Computed values

At the binary-encounter-Bethe (BEB) theory on G0W0 levels//ωB97X-D3(BJ) level, gaseous Ta(NH2)3 (name: triamidotantalum) (remark: not checked against measurements) shows a σ_ion (total, electron impact, 8 eV) of 1.51 Å², a σ_ion (total, electron impact, 10 eV) of 2.50 Å², a σ_ion (total, electron impact, 12 eV) of 3.90 Å², a σ_ion (total, electron impact, 15 eV) of 5.89 Å², a σ_ion (total, electron impact, 20 eV) of 9.01 Å² and a σ_ion (total, electron impact, 30 eV) of 12.9 Å².
According to r²SCAN with a full core hole, an O atom (neighbours Ga at 1.88 Å (which has 4 O), Zn at 2.01 Å (4 O), Zn at 2.03 Å (4 O), Zn at 2.03 Å (4 O)) in a-GaZnO (Ga:Zn = 2:1) (defect-free, quenched sample 4, 1 eV broadening, energy scale calibrated to ZnO's measured peak) (remark: not checked against measurements; a learned potential made the glass) has a X-ray absorption cross-section σ at O K-edge peak 1 of 3 of 1.69 Mb, an O K-edge XANES peak height (absolute cross section, 2nd of 3 peaks) of 0.75 Mb and a photoabsorption cross-section σ at the 3rd of 3 O K-edge peaks of 0.37 Mb.
According to PBE0-D3(BJ)//ωB97X-D3(BJ), the gas-phase oxidative addition of HF to RhCl(PF₃) to form RhHClF(PF₃) (remark: the same calculation in ωB97M-V missed its lab check on activation energies) has a ΔH‡ (298 K, triplet path, vs. separated reactants) of 127.8 kJ mol⁻¹.
According to DFT-HSE06, a pair made of a Mn-for-Ga substitution and an As-for-N substitution (Mn_Ga–As_N) in GaN (gallium nitride) (charge +1, spin 3/2, about Cs symmetry, nucleus: Ga with 4 N at 1.93 to 1.95 Å, 3.29 Å from the atom with the most spin, mean of 2 alike) (remark: the isotropic part lacks core polarization) has an isotropic hyperfine parameter a(⁶⁹Ga) of 21.2 MHz and a b(⁶⁹Ga) (axial hf term, A∥ = a + 2b) of 1.58 MHz.
At the optB88-vdW//rev-vdW-DF2 level, Hacac* → acac* + H* on the Ir(100) surface (Hacac: acetylacetone (enol), acac: acetylacetonate) (remark: not checked against measurements) shows a ΔE of reaction with adsorbates at infinite separation of -0.12 eV.
According to binary-encounter-Bethe (BEB) theory on Hartree-Fock orbitals with an ωB97M-V threshold, gaseous Se(NH2)(NEt2) (name: amido(diethylamido)selenium) (remark: not checked against measurements) has a σ_ion (total, electron impact, 70 eV) of 19.2 Å², a σ_ion (total, electron impact, 100 eV) of 18.6 Å², a σ_ion (total, electron impact, 200 eV) of 14.7 Å², a σ_ion (total, electron impact, 500 eV) of 8.56 Å² and a σ_ion (total, electron impact, 1000 eV) of 5.18 Å².
At the r²SCAN+rVV10 level, one C atom on free-standing monolayer 1H-MoS2 with two S vacancies, one in each face and as close as they can be (remark: r2SCAN+rVV10 missed the one such barrier measured) shows a transition-state energy for permeation relative to the free atom of -7.55 eV.
At the optB86b-vdW on r²SCAN geometries level, a Cd-for-Al substitution (Cd_Al) in cubic Ir-Al compound IrAl (space group Pm-3m, cubic) (remark: not checked against measurements) shows a solution energy of Cd relative to bulk Cd and bulk Al of 2.32 eV.
At the RPBE on rescaled r²SCAN geometries level, the V_Al–Br complex in cubic Al₃Sc (scandium trialuminide) (space group Pm-3m, cubic) (Br next to 4 Sc and 8 Al) (remark: not checked against measurements) shows a vacancy trapping energy of interstitial bromine neglecting zero-point energy (positive when trapping is favorable) of 3.43 eV and an Eb(Br–vacancy) for interstitial Br (positive = bound, incl. r²SCAN ZPE) of 3.44 eV.
According to RPBE on rescaled r²SCAN geometries, interstitial P (Pᵢ) in orthorhombic TiSi₂ (titanium disilicide) (space group Fddd, orthorhombic) (most stable site, P taken from P2 gas) (remark: not checked against measurements; the lowest interstitial has a host atom off its site, which may take a high barrier to reach; in the undisturbed crystal it would dissolve less, bind to vacancies more strongly and perhaps move faster) has a solution energy E_sol excluding zero-point energy of 1.43 eV and a heat of solution with the ZPE correction calculated in r2SCAN of 1.45 eV.
According to ωB97M-V//ωB97X-D3(BJ), gaseous Re(HCOO)F5 has a ground-state spin multiplicity (2S+1) of 2.
According to HSEsol, Sb on Ge's site next to a vacancy of Ge in rutile GeO2 (space group P42/mnm) (in its lowest form at each charge) (remark: not checked against measurements) has a triple acceptor level (2-/3-) above Ev of 1.71 eV, a pressure coefficient of ε(-2/-3) − EV of 9 meV/GPa and a pressure coefficient of the energy separation from the (-2/-3) level up to the CBM of 43 meV/GPa.